Relaxed structures from a DFT study of an As vacancy near the interface of Al2O3 on In-terminated InAs(001)

They can include metastable forms and reference structures, such as a clean host or a free molecule. Learned potentials proposed many of the starting structures, and made any amorphous part.

A periodic cell (Al62As39H2In48O104, charge -2, net moment 1 μB), relaxed in r2SCAN:
255
Lattice="12.2171 0 0 0 12.2171 0 -0.1269 -0.2775 28.9809" pbc="T T T"
In 3.291 5.472 0.002
In 2.689 0.184 0.312
In 6.293 8.789 0.517
In 11.939 9.022 0.481
In 6.158 3.021 0.624
In 8.93 6.152 0.567
In 9.259 11.835 0.639
As 1.375 4.234 1.433
As 4.422 7.354 1.635
As 1.431 10.599 1.771
As 10.728 1.371 1.897
As 4.383 1.52 1.852
As 7.392 10.646 1.98
As 7.53 4.612 2.139
As 10.61 7.443 2.08
In 2.972 8.997 3.219
In 2.83 3.042 3.331
In 0.046 5.826 3.261
In 5.871 -0.03 3.445
In 9.143 2.957 3.391
In 9.029 9.078 3.42
In 5.876 6.085 3.497
In 0.002 12.092 3.455
As 1.462 7.48 4.801
As 7.529 1.447 4.875
As 1.448 1.469 4.945
As 4.362 4.494 4.931
As 10.675 4.466 4.91
As 7.477 7.597 4.944
As 4.411 10.534 4.871
As 10.587 10.602 4.913
In 5.971 2.966 6.406
In 9.064 6.034 6.386
In 12.106 8.993 6.374
In 2.947 12.108 6.438
In 9.039 12.131 6.449
In 12.109 2.94 6.505
In 2.91 6.048 6.495
In 5.985 9.112 6.486
As 4.462 1.435 7.949
As 7.494 4.526 7.885
As 1.4 10.553 7.896
As 10.548 1.433 7.984
As 1.38 4.518 8.006
As 4.49 7.547 7.99
As 10.543 7.56 7.96
As 7.498 10.641 8.004
In 2.931 2.975 9.506
In 9 3.031 9.457
In 5.997 5.989 9.539
In 12.006 5.996 9.538
In 2.969 9.111 9.476
In 12.115 12.082 9.461
In 5.97 -0.05 9.554
In 9.02 9.101 9.554
As 1.417 7.556 10.906
As 1.335 1.475 10.974
As 7.463 1.56 10.996
As 10.534 10.697 11.043
As 4.47 4.445 11.068
As 10.495 4.465 11.063
As 7.519 7.512 11.06
As 4.41 10.662 11.062
In -0.051 9.123 12.419
In 2.81 5.952 12.49
In 5.949 9.055 12.54
In 2.879 0.063 12.559
In 9.21 0.326 12.57
In 11.671 2.575 12.623
In 6.056 3.018 12.722
In 8.974 5.94 12.689
As 7.579 10.723 13.811
As 1.29 4.254 13.914
As 10.825 7.456 13.875
As 4.252 7.569 13.991
As 1.177 10.858 14.014
As 4.508 1.363 14.211
As 7.614 4.369 14.375
In 9.251 9.185 15.097
In 9.36 1.51 15.438
In 2.804 9.396 15.428
In 3.15 3.236 15.454
In 0.043 5.895 15.507
In 5.803 5.965 15.52
H 8.239 7.776 15.614
In 5.95 11.753 15.668
In 11.679 11.899 15.936
O 7.365 1.085 15.98
O 11.024 9.856 16.239
O 4.661 10.066 16.161
O 4.044 4.949 16.393
O 6.356 7.558 16.824
O 11.041 5.174 16.901
O 1.463 6.656 16.953
O 1.218 0.074 17.238
Al 5.086 8.7 17.227
O 8.242 9.852 17.211
O 9.048 2.528 17.307
O 2.439 2.629 17.353
O 3.774 7.601 17.447
O 1.786 9.61 17.447
Al 3.085 5.984 17.475
Al 7.918 8.101 17.491
O 9.706 7.749 17.587
Al 7.3 1.285 17.734
O 8.214 5.295 17.722
Al 9.821 5.984 17.739
Al 10.788 9.146 17.812
O 6.006 0.067 17.933
O 11.545 1.78 17.869
Al 1.02 1.672 17.963
Al 1.432 8.026 18.087
Al 8.315 3.712 18.378
Al 1.869 11.126 18.366
O 8.686 0.422 18.488
Al 8.688 10.913 18.508
O 6.806 2.764 18.64
O 5.684 9.6 18.592
Al 10.024 1.721 18.714
O 12.036 8.397 18.842
O 10.457 10.624 18.772
O 3.425 11.452 18.949
Al 3.005 3.168 18.958
O 2.668 4.909 18.951
Al 5.104 11.218 18.969
O 7.524 7.71 19.229
O 5.574 5.097 19.384
O 10.005 5.896 19.488
O 2.254 7.426 19.5
O 1.679 2.149 19.631
O 9.268 3.053 19.782
Al 6.387 6.499 19.857
O 8.058 10.19 19.937
O 0.795 11.521 19.869
O 4.318 2.636 20.04
Al 5.9 3.517 19.978
Al 11.205 11.489 20.129
Al 6.58 9.137 20.152
O 10.63 0.912 20.314
Al 1.954 5.753 20.414
O 0.209 6.121 20.35
O 5.286 7.807 20.385
O 11.584 3.359 20.528
Al 11.109 4.993 20.493
Al 11.676 7.786 20.503
Al 3.57 7.912 20.535
O 5.574 10.79 20.752
Al 9.099 6.593 20.866
O 9.921 8.141 20.946
Al 0.906 2.826 21.063
O 7.477 6.084 21.22
O 3.023 9.429 21.243
Al 10.129 2.388 21.345
Al 1.553 -0.04 21.392
Al 8.95 9.712 21.409
O 6.744 3.568 21.542
O 3.166 6.49 21.503
O 10.619 10.527 21.503
O 3.315 0.106 21.599
O 5.963 1.081 21.64
Al 4.271 1.653 21.591
O 1.764 4.266 21.591
O 10.124 5.468 21.871
O 0.301 8.283 21.92
O 7.378 8.797 21.915
Al 4.107 10.678 21.907
O 0.854 1.415 22.114
Al 6.622 11.722 22.202
O 8.797 1.667 22.313
O 8.299 11.151 22.333
Al 1.661 9.338 22.447
O 0.86 10.944 22.436
Al 7.107 2.17 22.594
Al 7.115 5.124 22.673
O 3.857 2.695 22.89
O 10.986 2.985 22.969
O 5.325 5.145 23.001
Al 4.09 6.399 22.959
Al 11.437 10.771 23.067
O 4.857 7.911 23.236
O 5.385 10.946 23.16
Al 9.004 0.194 23.423
Al 1.572 4.63 23.377
O 0.171 5.632 23.435
Al 6.575 8.147 23.36
O 10.873 0.219 23.488
O 8.461 4.305 23.509
Al 12.091 1.712 23.65
Al 10.489 4.938 23.579
O 3.023 10.44 23.588
O 7.192 0.576 23.776
Al 0.031 7.453 23.781
O 1.783 8.268 23.8
Al 4.806 3.706 23.902
O 7.281 6.611 23.921
O 2.919 5.621 24.075
O 6.355 2.826 24.173
O 11.485 9.389 24.154
O 1.136 3.169 24.272
O 10.478 6.731 24.271
Al 4.279 11.343 24.424
O 8.959 11.341 24.939
O 4.509 0.712 25.046
O 6.609 9.066 24.953
Al 2.64 9.225 25.029
Al 8.352 3.629 25.121
O 0.621 0.937 25.241
Al 6.512 1.276 25.317
O 10.077 4.169 25.341
O 4.495 4.419 25.542
Al 7.508 10.471 25.505
Al 7.27 6.378 25.698
O 0.398 7.572 25.664
Al 3.607 6.023 25.755
O 3.491 7.844 25.797
O 4.245 10.188 25.753
O 8.196 2.016 25.9
Al 1.348 2.488 25.877
Al 11.973 9.287 25.879
Al 10.407 6.89 25.999
O 1.428 10.197 25.979
Al 5.16 8.468 26.073
O 7.249 4.62 26.152
O 6.472 11.734 26.204
O 5.638 6.77 26.279
O 11.383 10.927 26.43
Al 0.671 11.806 26.408
O 8.682 7.1 26.457
Al 4.127 1.364 26.643
Al 9.701 11.188 26.552
O 5.676 2.204 26.732
O 2.77 2.323 26.786
Al 5.671 3.987 26.759
Al 10.935 4.06 26.858
O 10.69 8.435 26.885
O 8.421 9.98 26.922
O 0.222 3.172 27.018
O 2.385 5.7 27.04
O 11.435 5.745 27.021
Al 0.815 6.626 27.108
Al 5.149 10.956 27.104
Al 8.743 1.815 27.611
O 9.498 0.227 27.708
Al 9.078 8.574 27.739
O 5.542 9.345 27.662
O 4.082 -0.061 27.754
O 10.093 2.914 27.918
O 0.948 0.365 27.997
H 9.171 5.079 28.085
O 5.038 4.278 28.382
O 0.961 7.6 28.506
In 11.976 2.083 28.817
O 7.571 1.663 28.859
O 7.976 7.733 28.894
O 10.003 9.733 28.956

A periodic cell (Al62As39H2In48O104, net moment 1 μB), relaxed in r2SCAN:
255
Lattice="12.2171 0 0 0 12.2171 0 -0.1269 -0.2775 28.9809" pbc="T T T"
In 3.291 5.462 0.03
In 2.692 0.185 0.328
In 6.319 8.762 0.528
In 11.948 9.02 0.526
In 6.155 3.026 0.642
In 8.944 6.142 0.584
In 9.27 11.812 0.652
As 1.378 4.213 1.457
As 4.443 7.34 1.661
As 1.455 10.592 1.797
As 10.736 1.353 1.916
As 4.396 1.507 1.877
As 7.418 10.617 2.013
As 10.617 7.431 2.113
As 7.543 4.601 2.162
In 2.999 8.985 3.243
In 0.065 5.821 3.282
In 2.846 3.028 3.359
In 9.156 2.95 3.412
In 5.891 6.065 3.528
In 9.047 9.061 3.471
In 0.032 12.088 3.478
In 5.901 12.176 3.459
As 1.485 7.472 4.833
As 7.544 1.444 4.907
As 10.706 4.443 4.937
As 4.448 10.52 4.896
As 10.623 10.597 4.949
As 1.482 1.45 4.993
As 4.381 4.477 4.977
As 7.492 7.569 4.995
In 9.09 5.995 6.407
In 12.159 9.007 6.409
In 12.135 2.922 6.541
In 5.998 2.96 6.453
In 2.92 6.032 6.526
In 5.993 9.091 6.525
In 3.015 12.098 6.469
In 9.075 12.138 6.461
As 4.529 1.405 8.029
As 10.552 1.441 8.038
As 7.529 4.505 7.956
As 4.476 7.544 8.044
As 10.585 7.535 7.96
As 1.47 10.565 7.952
As 7.543 10.633 8.012
As 1.428 4.472 8.06
In 12.038 5.973 9.531
In 9.051 9.066 9.514
In 12.164 12.106 9.46
In 6.094 -0.055 9.613
In 2.969 2.92 9.576
In 9.012 3.013 9.556
In 5.996 5.982 9.553
In 3.009 9.127 9.568
As 1.417 7.523 10.943
As 7.48 7.58 11.048
As 10.64 10.6 10.997
As 1.266 1.529 11.077
As 4.6 4.336 11.113
As 10.47 4.554 11.127
As 4.533 10.672 11.139
As 7.626 1.452 11.201
In 9.748 0.414 12.45
In 2.919 5.92 12.374
In 2.876 0.033 12.48
In 12.119 9.004 12.489
In 8.828 5.983 12.664
In 6.023 9.076 12.683
In 11.635 2.803 12.801
In 6.182 2.945 12.881
As 1.26 4.498 13.918
As 4.329 7.479 13.915
H 7.221 9.798 13.855
As 10.457 7.629 14.025
As 1.487 10.556 13.957
As 4.291 1.5 14.176
As 7.662 4.431 14.491
As 9.66 0.208 15.048
In 9.342 9.811 15.112
In 3.046 3.419 15.475
In 5.758 5.971 15.535
In -0.057 6.135 15.468
In 2.936 9.091 15.541
In 12.058 11.545 15.682
In 10.24 3.062 15.761
In 5.407 -0.095 15.946
O 7.066 1.058 15.914
O 4.767 10.119 16.047
O 11.281 9.666 16.3
O 3.998 5.03 16.486
O 6.638 7.722 16.584
O 10.84 5.047 16.688
O 1.424 6.77 16.929
Al 5.303 8.786 17.091
O 3.962 7.667 17.155
O 8.423 9.803 17.195
O 1.057 0.077 17.306
O 2.351 2.614 17.296
O 8.881 2.612 17.341
O 9.692 7.656 17.483
O 1.81 9.62 17.505
Al 7.288 1.334 17.624
Al 3.08 6.134 17.581
Al 7.974 8.119 17.636
O 11.415 2.073 17.667
Al 9.756 5.903 17.741
O 8.135 5.297 17.85
Al 10.739 9.113 17.828
Al 0.882 1.731 17.89
O 5.959 0.142 18.072
Al 1.313 8.082 18.12
O 8.665 0.447 18.414
Al 1.843 11.148 18.399
Al 8.171 3.715 18.52
O 5.776 9.626 18.54
Al 8.702 10.953 18.504
Al 9.954 1.747 18.671
O 6.702 2.746 18.669
O 10.453 10.62 18.765
Al 2.928 3.115 18.918
O 2.612 4.857 18.925
O 11.974 8.388 18.913
O 3.432 11.468 18.881
Al 5.102 11.208 19.03
O 2.443 7.332 19.251
O 7.517 7.676 19.277
O 5.501 5.098 19.423
O 10.067 5.898 19.468
O 1.563 2.123 19.553
O 9.208 3.027 19.815
Al 6.357 6.47 19.908
O 8.06 10.167 19.903
O 0.795 11.473 19.907
Al 5.788 3.491 20
O 4.209 2.608 20.056
Al 11.205 11.47 20.127
O 10.659 0.922 20.204
Al 6.56 9.14 20.181
O 0.255 6.151 20.337
O 5.26 7.813 20.323
Al 1.96 5.657 20.405
O 11.55 3.367 20.466
Al 11.156 5.015 20.525
Al 3.552 7.9 20.507
Al 11.635 7.779 20.568
O 5.537 10.716 20.766
Al 9.086 6.567 20.854
O 9.885 8.129 20.946
Al 0.842 2.77 21.026
O 7.471 6.054 21.233
O 2.963 9.397 21.217
Al 10.102 2.376 21.326
Al 1.543 -0.099 21.432
Al 8.926 9.709 21.41
O 6.695 3.557 21.531
O 3.097 6.499 21.472
O 10.607 10.517 21.503
O 3.301 0.047 21.608
O 5.921 1.055 21.635
Al 4.223 1.617 21.617
O 1.724 4.202 21.56
O 10.131 5.487 21.861
O 7.356 8.784 21.909
Al 4.086 10.605 21.946
O 0.293 8.26 21.956
O 0.835 1.374 22.089
Al 6.599 11.724 22.245
O 8.775 1.639 22.286
O 8.275 11.145 22.317
Al 1.656 9.307 22.499
O 0.847 10.907 22.486
Al 7.08 2.158 22.568
Al 7.08 5.117 22.701
O 3.825 2.681 22.906
O 10.985 2.946 22.904
Al 4.033 6.397 22.942
O 5.274 5.146 22.966
O 4.83 7.909 23.121
Al 11.415 10.741 23.091
O 5.373 10.914 23.176
Al 1.511 4.562 23.345
Al 8.983 0.181 23.426
O 0.135 5.594 23.399
Al 6.54 8.138 23.37
O 10.851 0.198 23.478
O 8.464 4.308 23.49
Al 12.074 1.679 23.638
Al 10.455 4.936 23.583
O 3.033 10.368 23.586
O 7.169 0.572 23.762
Al 0.019 7.413 23.8
O 1.792 8.208 23.83
Al 4.786 3.71 23.895
O 7.23 6.596 23.949
O 2.848 5.563 24.025
O 6.344 2.835 24.143
O 11.482 9.349 24.164
O 1.077 3.121 24.256
O 10.471 6.71 24.278
Al 4.272 11.296 24.452
O 8.937 11.325 24.934
O 4.484 0.68 25.036
O 6.576 9.059 24.953
Al 8.345 3.609 25.105
Al 2.669 9.159 25.062
O 0.626 0.887 25.222
Al 6.494 1.275 25.311
O 10.082 4.121 25.312
O 4.505 4.495 25.527
Al 7.493 10.449 25.522
Al 3.423 5.937 25.717
Al 7.317 6.381 25.747
O 0.378 7.515 25.677
O 3.572 7.741 25.758
O 4.213 10.142 25.786
O 8.183 1.991 25.876
Al 1.316 2.447 25.866
Al 11.98 9.263 25.892
Al 10.441 6.887 26.011
O 1.434 10.141 25.987
O 7.262 4.605 26.137
Al 5.208 8.42 26.171
O 6.447 11.719 26.194
O 11.383 10.916 26.404
Al 0.682 11.772 26.409
O 5.823 6.83 26.505
O 8.739 7.089 26.476
Al 9.7 11.173 26.549
Al 4.109 1.377 26.621
O 5.649 2.234 26.678
O 2.77 2.366 26.725
Al 5.669 4.027 26.761
Al 10.91 4.021 26.85
O 10.723 8.426 26.91
O 8.429 9.953 26.919
O 0.192 3.124 27.009
O 11.403 5.705 27.042
O 2.303 5.648 27.053
Al 5.124 10.964 27.118
Al 0.76 6.591 27.159
Al 8.716 1.791 27.601
O 4.06 -0.037 27.743
O 9.481 0.206 27.71
O 5.53 9.379 27.717
Al 9.104 8.561 27.753
O 10.065 2.889 27.913
O 0.963 0.352 27.986
H 9.138 5.043 28.109
O 5.019 4.261 28.386
O 0.949 7.581 28.533
O 7.525 1.651 28.828
In 11.953 2.056 28.817
O 8.016 7.735 28.923
O 10.03 9.734 28.955

A periodic cell (Al62As39H2In48O104, charge -3), relaxed in r2SCAN:
255
Lattice="12.2171 0 0 0 12.2171 0 -0.1269 -0.2775 28.9809" pbc="T T T"
In 3.287 5.455 0.017
In 2.668 0.216 0.331
In 6.319 8.761 0.522
In 11.959 9.046 0.543
In 8.954 6.141 0.579
In 6.151 3.039 0.654
In 9.285 11.822 0.672
As 1.391 4.194 1.426
As 4.455 7.329 1.629
As 1.481 10.597 1.791
As 10.771 1.353 1.897
As 4.411 1.496 1.867
As 7.419 10.616 1.989
As 10.646 7.417 2.092
As 7.565 4.601 2.151
In 3.043 8.982 3.217
In 2.862 3.021 3.339
In 0.096 5.794 3.265
In 9.188 2.936 3.383
In 9.066 9.058 3.433
In 5.916 6.078 3.505
In 0.046 12.078 3.466
In 5.922 12.175 3.459
As 1.536 7.449 4.774
As 7.604 1.419 4.869
As 10.735 4.421 4.902
As 4.421 4.462 4.925
As 4.482 10.502 4.875
As 10.648 10.573 4.912
As 1.513 1.431 4.96
As 7.534 7.564 4.96
In -0.013 8.964 6.34
In 6.055 2.944 6.386
In 9.137 5.987 6.377
In 3.037 12.072 6.449
In 9.118 12.112 6.449
In 12.155 2.886 6.504
In 2.973 6.022 6.478
In 6.07 9.105 6.499
As 4.634 1.352 7.928
As 7.571 4.487 7.887
As 10.668 7.5 7.898
As 1.472 10.52 7.891
As 10.615 1.389 8.015
As 1.479 4.44 7.97
As 4.561 7.523 7.971
As 7.624 10.599 8.016
In 3.069 2.879 9.401
In 9.051 2.986 9.49
In 12.102 5.923 9.471
In 6.072 5.971 9.51
In 3.066 9.098 9.461
In 9.229 9.068 9.493
In 12.163 11.992 9.489
In 6.174 -0.057 9.599
As 1.541 7.453 10.843
As 1.47 1.426 10.883
As 4.558 4.36 10.983
As 10.616 4.419 11.041
As 7.672 7.499 10.954
As 4.566 10.623 11.041
As 10.571 10.675 11.121
As 7.683 1.472 11.152
In -0.052 8.946 12.261
In 2.887 5.817 12.41
In 3.059 0.097 12.455
In 11.82 2.48 12.539
In 6.263 9.134 12.474
In 9.055 5.909 12.58
In 6.108 2.976 12.662
In 9.633 0.558 12.878
As 4.679 7.313 13.669
As 1.572 10.47 13.802
As 7.751 10.885 13.82
As 1.285 4.249 13.892
As 10.816 7.426 13.867
As 4.499 1.42 14.203
As 7.597 4.449 14.316
In 9.228 9.142 15.035
In 3.286 8.939 15.051
In 8.923 2.192 15.284
In 3.139 3.317 15.46
In -0.03 5.842 15.495
In 5.79 5.902 15.619
H 8.111 7.839 15.61
In 5.965 11.827 15.592
O 7.104 1.316 16.034
O 4.808 10.044 16.047
In 0.425 10.906 16.01
O 11.001 9.733 16.285
O 3.956 5.057 16.465
O 10.977 5.016 16.853
O 1.314 6.735 16.956
O 6.324 7.475 16.986
O 3.679 7.775 17.046
Al 5.129 8.746 17.2
O 1.264 0.093 17.343
O 2.38 2.654 17.321
O 8.899 2.588 17.392
O 8.503 9.696 17.402
Al 2.962 6.153 17.494
O 9.688 7.575 17.507
Al 7.935 7.97 17.554
O 1.504 9.745 17.581
Al 9.8 5.845 17.733
Al 7.229 1.325 17.776
O 11.462 1.824 17.836
O 8.13 5.288 17.811
Al 0.923 1.727 17.904
Al 10.503 9.138 17.859
O 6.024 0.029 17.991
Al 1.197 8.099 18.085
O 8.638 0.448 18.485
Al 8.188 3.719 18.513
O 5.724 9.593 18.59
Al 8.675 10.957 18.593
Al 1.85 11.179 18.561
Al 9.963 1.746 18.692
O 6.694 2.76 18.742
O 10.439 10.669 18.835
Al 2.928 3.187 18.933
O 2.586 4.928 18.923
O 11.844 8.392 18.886
Al 5.127 11.2 19.014
O 3.446 11.375 19.037
O 2.344 7.434 19.273
O 7.572 7.669 19.331
O 5.479 5.108 19.427
O 9.986 5.887 19.488
O 1.592 2.17 19.58
O 9.189 3.048 19.843
Al 6.337 6.488 19.878
Al 5.78 3.529 20.042
O 8.013 10.218 19.997
O 0.769 11.553 19.993
O 4.201 2.65 20.081
Al 6.563 9.131 20.198
Al 11.169 11.523 20.185
O 10.589 0.944 20.327
O 5.23 7.816 20.322
Al 1.905 5.723 20.392
O 0.192 6.176 20.354
O 11.52 3.401 20.532
Al 11.084 5.044 20.545
Al 3.511 7.942 20.492
Al 11.586 7.815 20.551
Al 9.002 6.626 20.803
O 5.543 10.752 20.788
Al 0.833 2.816 21.019
O 9.851 8.161 20.978
O 7.409 6.07 21.247
O 2.945 9.432 21.235
Al 10.061 2.403 21.357
Al 1.51 -0.037 21.516
O 3.065 6.539 21.46
Al 8.908 9.726 21.463
Al 4.202 1.653 21.631
O 6.666 3.575 21.578
O 1.711 4.251 21.556
O 10.581 10.545 21.556
O 3.27 0.094 21.659
O 5.896 1.075 21.655
O 10.056 5.533 21.873
O 0.265 8.307 21.933
O 7.332 8.789 21.946
Al 4.069 10.648 21.933
O 0.801 1.444 22.124
Al 6.577 11.727 22.24
O 8.736 1.67 22.334
O 8.252 11.154 22.381
Al 1.624 9.34 22.495
O 0.823 10.951 22.548
Al 7.044 2.171 22.605
Al 7.053 5.14 22.713
O 3.794 2.709 22.923
Al 4.004 6.421 22.926
O 10.915 2.998 22.962
O 5.243 5.17 22.975
O 4.802 7.926 23.144
Al 11.383 10.778 23.13
O 5.348 10.933 23.183
Al 1.48 4.605 23.333
O 0.105 5.634 23.381
Al 6.51 8.15 23.391
Al 8.952 0.211 23.46
O 10.821 0.238 23.515
O 8.427 4.333 23.52
Al 10.404 4.96 23.575
O 3.012 10.388 23.596
Al 12.027 1.737 23.658
O 7.132 0.588 23.788
Al -0.017 7.443 23.787
O 1.765 8.229 23.816
Al 4.757 3.738 23.906
O 2.825 5.59 24.019
O 7.196 6.611 23.973
O 6.303 2.852 24.169
O 11.454 9.36 24.169
O 1.048 3.172 24.259
O 10.443 6.733 24.281
Al 4.25 11.311 24.456
O 4.452 0.693 25.043
O 6.553 9.083 24.966
Al 2.649 9.176 25.046
O 8.918 11.349 24.964
Al 8.329 3.635 25.131
O 0.612 0.924 25.212
Al 6.47 1.293 25.328
O 10.048 4.173 25.344
O 4.485 4.524 25.536
Al 7.473 10.471 25.537
Al 3.398 5.962 25.709
O 0.364 7.531 25.664
Al 7.29 6.398 25.765
O 3.549 7.764 25.756
O 4.196 10.16 25.793
O 8.165 2.012 25.886
Al 1.3 2.485 25.859
Al 11.967 9.273 25.891
Al 10.417 6.895 26.01
O 1.416 10.158 25.967
O 7.235 4.623 26.155
Al 5.182 8.447 26.18
O 6.426 11.74 26.209
O 11.37 10.934 26.388
Al 0.67 11.79 26.382
O 5.803 6.861 26.523
O 8.718 7.1 26.481
Al 4.081 1.393 26.624
Al 9.688 11.17 26.572
O 5.622 2.245 26.683
O 2.759 2.406 26.709
Al 5.647 4.034 26.765
Al 10.887 4.051 26.873
O 10.699 8.443 26.887
O 8.405 9.958 26.929
O 0.174 3.159 26.994
O 2.277 5.663 27.036
O 11.391 5.735 27.053
Al 0.749 6.618 27.148
Al 5.102 10.984 27.127
Al 8.713 1.801 27.609
O 4.039 -0.016 27.742
O 9.467 0.214 27.716
O 5.51 9.4 27.723
Al 9.1 8.573 27.758
O 0.971 0.361 27.945
O 10.059 2.896 27.92
H 9.14 5.068 28.083
O 5.022 4.269 28.389
O 0.948 7.645 28.49
O 7.509 1.664 28.818
In 11.984 2.062 28.807
O 8.027 7.742 28.929
O 10.042 9.754 28.932
